With r2SCAN+rVV10, we obtain for a coherent rutile TiO2/SnO2 multilayer with periodic (110) stacking (periodic 2/1 stack of cation planes, vanishing stress tensor, sp. gr. P2/m) (remark: not checked against measurements; the rutile cell can't hold a distortion that may lower it) an effective coordination number of Sn of 6, a largest displacement of Sn from its ideal site of 0.00 Å and a largest displacement of O from its ideal site of 0.08 Å.

Calculations on tetragonal (P42/nmc) HfO2 doped with 25 at.% Sn (cation basis) (unstressed, disorder represented by a single Hf24Sn8O64 quasirandom cell) with r2SCAN+rVV10 (remark: the tetragonal cell is distorted, and is tetragonal only on average) yield an effective coordination number of Sn of 5.7, a mean bond length of Sn of 2.061 Å, an effective coordination number of Hf of 6.2, a mean bond length of Hf of 2.119 Å, an effective coordination number of O of 3.0 and a mean bond length of O of 2.104 Å.

With r2SCAN+rVV10, we obtain for tetragonal (P42/nmc) HfO2 doped with 12.5 at.% Sn (cation basis) (unstressed, disorder represented by a single Hf28Sn4O64 quasirandom cell) (remark: the tetragonal cell is distorted, and is tetragonal only on average) an effective coordination number of Sn of 5.7, a mean bond length of Sn of 2.062 Å, an effective coordination number of Hf of 6.4, a mean bond length of Hf of 2.127 Å, an effective coordination number of O of 3.2 and a mean bond length of O of 2.119 Å.

With r2SCAN+rVV10, we obtain for monoclinic (P21/c) HfO2 with Sn on 6.25% of the cation sites and uncompensated vacancies on 1.56% of the O sites (stress-free, one quasi-random Hf30Sn2O63 cell) an effective coordination number of Sn of 5.4, a mean bond length of Sn of 2.164 Å, an effective coordination number of Hf of 6.7, a mean bond length of Hf of 2.123 Å, an effective coordination number of O of 3.4 and a mean bond length of O of 2.125 Å.

Calculations on monoclinic (P21/c) HfO2 with Sn on 6.25% of the cation sites (clamped to the polar phase's (111) plane at +2% biaxial strain, in its own lowest orientation, one quasi-random Hf30Sn2O64 cell) with r2SCAN+rVV10 yield an effective coordination number of Sn of 6.6, a mean bond length of Sn of 2.113 Å, an effective coordination number of Hf of 6.7, a mean bond length of Hf of 2.124 Å, an effective coordination number of O of 3.4 and a mean bond length of O of 2.121 Å.

With r2SCAN+rVV10, we obtain for BaSnO3 crystallized in a perovskite lattice ((001) film at 0% biaxial strain, space group Pm-3m) (remark: not checked against measurements) an effective coordination number of Sn of 6, a largest displacement of Sn from its ideal site of 0.00 Å and a largest displacement of O from its ideal site of 0.00 Å.

With r2SCAN+rVV10, we obtain for a coherent rutile TiO2/SnO2 multilayer with periodic (101) stacking (alternating 1 and 1 cation planes, zero stress, space group Pc) (remark: not checked against measurements) an effective coordination number of Sn of 6, a largest displacement of Sn from its ideal site of 0.01 Å and a largest displacement of O from its ideal site of 0.09 Å.

With r2SCAN+rVV10, we obtain for SrSnO3 crystallized in a perovskite lattice ((110)-oriented film under 0% biaxial strain, Pnma phase) (remark: not checked against measurements; functionals give different space groups) an effective coordination number of Sn of 6, a largest displacement of Sn from its ideal site of 0.00 Å and a largest displacement of O from its ideal site of 0.40 Å.